AlGa3Sb4 in No. 38 by DFT (LDA) → Γ-point frequency of the computational cell's topmost phonon branch 328.9 1/cm
InLu2Ge in No. 38 by HSE03+SOC → average DOS within approximately ±0.2 eV of the Fermi level 0.489 states/eV per atom, average band velocity magnitude at E_F 4.853 10⁵ m/s
LaZr5Al4 in P4/mmm by WC → average DOS within approximately ±0.2 eV of the Fermi level 0.798 states/eV per atom
Ba2Sb2S5 in No. 14 by DFT-HSE06 → calculated VBM–CBM gap 2.1 eV
CaScTaPt2 in I-4m2 by rSCAN → formation energy per atom -0.8 eV/atom
LaKCs2I6 in No. 225 by DFT-r2SCAN (remark: doubtful) → orientationally averaged effective hole mass (harmonic average) 1.411 m₀
pyrite-type SiN2 by DFT-r2SCAN → static ε_r 11
Mo2Ta2CN in No. 6 by DFT-r2SCAN → atomic volume 13 Å³/atom